Computed values

H₁₂O₄HfTaF₁₂ in P1̄, triclinic / r2SCAN+rVV10 / B_0: 17 GPa
NiMgGe in Pnma, orthorhombic / OFR2 / heat of formation: -0.37 eV per atom